Computed values

Formula, Space group, Method, Minimum gadolinium–bromine bond distance d_min [Å], Minimum gadolinium–tellurium bond distance d_min [Å]
orthorhombic GdTeBr, Pmmn, r2SCAN+rVV10, 2.84, 3.07